Calculated properties

1. Li2AgF5 (C2/c), (10-1) surface: DFT-r2SCAN (remark: perhaps lowered by a distortion) surface energy 0.31 J/m2
2. Zr₂Rh₅Ga (100) (P4/mmm): DFT-r2SCAN surface energy 2.28 J/m2
3. MnCoCuGe₂ (101̄2) (P3m1): DFT-r2SCAN surface energy 1.24 J/m2
4. Ca₃PCl₃ (210) (Pm3̄m): DFT-r2SCAN surface energy 0.63 J/m2
5. CuBS2 (I-42d), (110) surface: r²SCAN+rVV10 surface energy 0.56 J/m2
6. Al(OH)3 (P212121), (101) surface: r²SCAN+rVV10 surface energy 1.13 J/m2
7. Mg₉Si₅ (0001) (P6₃/m): DFT-r2SCAN surface energy 0.97 J/m2
8. stannic sulfide (111) (Fd3̄m): DFT-r2SCAN surface energy 0.38 J/m2
9. BaCaCoN₂ (001) (C2/m): DFT-r2SCAN surface energy 0.47 J/m2
10. Au6Ga5 (Cm), (40-1) surface: DFT-r2SCAN surface energy 0.61 J/m2
11. Mn2Fe7 (P-3m1), (01-16) surface: DFT-r2SCAN surface energy 2.27 J/m2
12. infinite-layer CaCuO₂ (101): DFT-r2SCAN surface energy 1.19 J/m2
13. SrNi₄O₈ (011̄8) (R3̄m): r²SCAN+U surface energy 0.89 J/m2
14. RbAg₃Te₂ (311) (C2/m): DFT-r2SCAN surface energy 0.30 J/m2
15. Ag2BeSiSe4 (I-4), (103) surface: DFT-r2SCAN surface energy 0.45 J/m2
16. Bi2O3 (P-3m1), (10-11) surface: DFT-r2SCAN (remark: perhaps lowered by a distortion) surface energy 0.16 J/m2
17. Hf₅AgBi₃ (101̄0) (P6₃/mcm): DFT-r2SCAN surface energy 0.99 J/m2
18. LiAu₇Al₂ (112) (I4/mmm): DFT-r2SCAN surface energy 0.92 J/m2
19. Hf₂Fe₃Si (112̄1) (P6₃/mmc): r²SCAN+rVV10 surface energy 2.93 J/m2
20. ZrInSn (151) (Cmcm): DFT-r2SCAN surface energy 1.06 J/m2
21. Lu₂Mo₄O₁₅ (011) (P2₁/c): DFT-r2SCAN surface energy 0.54 J/m2
22. Li3Ni4SbO8 (C2/m), (11-1) surface: DFT-r2SCAN (remark: may be polar) surface energy 1.06 J/m2
23. TaGe (110) (P2₁3): DFT-r2SCAN surface energy 1.84 J/m2
24. Ag₃(SeO₄)F (210) (P4̄3m): DFT-r2SCAN (remark: may be polar) surface energy 0.46 J/m2